{"compound": "glassy InGaZnO4", "system": "O atom (bonded to 2 Ga and 1 Zn; 2.86 Å from the defect) at interstitial H (charge -1; as H on metal; nearest metals In at 1.8 Å, In at 2.0 Å, Ga at 2.7 Å, Zn at 2.7 Å and Zn at 3.0 Å)", "method": "HSE06 on r²SCAN geometries", "remark": "such values missed their lab check; a learned potential made the glass; usually not the lowest form at this charge; includes a lasting rearrangement of the glass", "¹⁷O quadrupolar coupling constant C_Q [MHz]": 4.43}